First-principles data

According to r²SCAN, RaAl4 (space group I4/mmm) has an average Bader volume of Ra of 30.0 Å^3 and an average Bader volume of Al of 23.4 Å^3.
According to r²SCAN+rVV10, Pd3PtSe8 (space group R-3m) has an average Bader volume of Pd of 15.4 Å^3, an average Bader volume of Pt of 17.4 Å^3 and an average Bader volume of Se of 25.2 Å^3.
According to r²SCAN, Sc2TiZn (space group P4/mmm) has an average Bader volume of Sc of 13.7 Å^3, an average Bader volume of Ti of 26.9 Å^3 and an average Bader volume of Zn of 25.4 Å^3.
According to r²SCAN, Ti2Rh5ZnB2 (space group P4/mbm) has an average Bader volume of Ti of 9.7 Å^3, an average Bader volume of Rh of 16.1 Å^3, an average Bader volume of Zn of 10.8 Å^3 and an average Bader volume of B of 6.9 Å^3.
According to r²SCAN, barium metagermanate (space group C2/c) has an average Bader volume of Ba of 24.0 Å^3, an average Bader volume of Ge of 8.5 Å^3 and an average Bader volume of O of 16.7 Å^3.
At the r²SCAN+U level, CaMn(PO4)2 (space group P-3) shows an average Bader volume of Ca of 12.7 Å^3, an average Bader volume of Mn of 6.5 Å^3, an average Bader volume of P of 2.8 Å^3 and an average Bader volume of O of 13.6 Å^3.
At the r²SCAN level, Tb3MnB7 (space group Cmcm) shows an average Bader volume of Tb of 15.1 Å^3, an average Bader volume of Mn of 10.1 Å^3 and an average Bader volume of B of 10.3 Å^3.
At the r²SCAN level, NbPd4Au3 (space group I4/mmm) shows an average Bader volume of Nb of 12.6 Å^3, an average Bader volume of Pd of 15.7 Å^3 and an average Bader volume of Au of 17.9 Å^3.